DFT (r2SCAN) predicts that Be2DyNi3 in P6/mmm, No. 191 (remark: 4f levels left out) has a calculated band gap of 0.00 eV.

r2SCANh predicts that MgHgTe2 in R3m has a magnetic moment of 0.00 μB/atom.

DFT (r2SCAN) predicts that the (101) surface plane of AsGe2P3Zn2 in C2, No. 5 has a surface energy of 0.88 J/m2.

Boltzmann equation in the hybrid HSE06 gives Sc7Au2Te2 in Imm2 (remark: without scattering by electrons; metallic, and in good metals electrons carry most of the heat; the lattice part leaves out scattering by electrons, so may be too high) a ratio of the best direction's lattice thermal conductivity to the worst's at 300 K by the Boltzmann equation in HSE06 of 1.20, a lattice thermal conductivity in its worst direction at 300 K by the Boltzmann equation in HSE06 of 1.69 W/(m K) and a mean lattice thermal conductivity at 300 K by the Boltzmann equation in HSE06 of 1.89 W/(m K).